Computed values

trigonal HfPt3Se6Te2 (P3m1, trigonal), Bi_{Se} (site 2 of 6), 1 out of 18 | BEEF-vdW | density of states within about 0.4 eV of the Fermi level: 0.319 states/eV per atom
tetragonal Hf2Sn (001) surface (I4/mmm, tetragonal), 9.6 Å thin film | PET-OMAD-S (machine-learned potential) | surface energy: 2.4 J/m2
tetragonal MgHf2Pd9 (P4/mmm, tetragonal) | HSE06 | density of states within about 0.4 eV of the Fermi level: 0.277 states/eV per atom
Ca2TeCl2 (P-3m1), Sb substituting for Te, 1 in 6 | r2SCAN | largest spin moment on one atom: 0.433 μB
tetragonal Sc5CoAg4 (101) surface (P4/mmm, tetragonal), 9.6 Å thin film | HSE06 | net magnetic moment: 0.0 μB/atom
Sc2Se3, Y substituting for Sc in a sheet, 1 in 14 | PBEsol | ionization energy: 6.2 eV
Sr2In3Bi2 (C2/m), (100) surface, 16.8 Å film | PBEsol | surface energy: 0.4 J/m2
rhombohedral ScIr2Ga4 (0001) surface (R-3m, rhombohedral), 6.9 Å thin film | r2SCAN+D3(BJ)+SOC | density of states within about 0.2 eV of the Fermi level: 0.580 states/eV per atom